DFT results

* orthorhombic Ca2Ga2O5 (Ima2), n-type conduction: HSE06 + SOC Seebeck coefficient at 900 K (doping 1e+18 per cm³) -496 μV/K, Seebeck coefficient at 900 K (doping 1e+19 per cm³) -300 μV/K, Seebeck coefficient at 900 K (doping 1e+20 per cm³) -126 μV/K
* orthorhombic Er2SiO4S (Cmce), 300 K: r2SCAN meta-GGA lattice thermal conductivity 3.4 W/(m K), isotopically pure lattice thermal conductivity 3.4 W/(m K), lattice thermal conductivity in 100 nm grains 2.4 W/(m K), lattice thermal diffusivity 1.5 mm²/s, isochoric heat capacity 2.24 MJ/(m³ K), heat capacity weighted anharmonic linewidth percent of frequency 2.3